## Ti₂ZnN MAX phase
r2SCAN, from the Fermi surface results
mean plasma energy ħω_p: 3.61 eV

## Y₂Ni₂Ga (space group Immm, no. 71)
r2SCAN, from the Fermi surface results
mean plasma energy ħω_p: 3.90 eV

## MgAl2Si2 (space group P-3m1)
r2SCAN, from the Fermi surface results
mean plasma energy ħω_p: 1.84 eV

## Ti₃MoC₄ (space group R-3m, no. 166)
r2SCAN, from the Fermi surface results
mean plasma energy ħω_p: 4.00 eV

## Zr₄Ir₂N (space group Fd-3m, no. 227)
r2SCAN, from the Fermi surface results
mean plasma energy ħω_p: 2.15 eV

## Ti₄CN₃ (space group R-3m, no. 166)
r2SCAN, from the Fermi surface results
mean plasma energy ħω_p: 6.15 eV

## WMo (space group Cmmm)
r2SCAN, from the Fermi surface results
mean plasma energy ħω_p: 7.88 eV

## KSr₃Nb₄O₁₂ (space group Im-3m, no. 229)
r2SCAN, from the Fermi surface results
mean plasma energy ħω_p: 4.31 eV

## Sc₂NiGe (space group P2₁/m, no. 11)
PBEsol, from the Fermi surface results
mean plasma energy ħω_p: 1.91 eV

## Ba4AlSi3 (space group Amm2)
r2SCAN, from the Fermi surface results
mean plasma energy ħω_p: 1.60 eV

## LiNiSn2 (space group R3m)
r2SCAN, from the Fermi surface results
mean plasma energy ħω_p: 5.83 eV

## D019 Ti₃Al
r2SCAN, from the Fermi surface results
mean plasma energy ħω_p: 2.26 eV

## BaPb (space group Cmcm)
r2SCAN, from the Fermi surface results
mean plasma energy ħω_p: 2.14 eV

## Hf2Te3 (space group R-3)
r2SCAN+rVV10, from the Fermi surface results
mean plasma energy ħω_p: 2.70 eV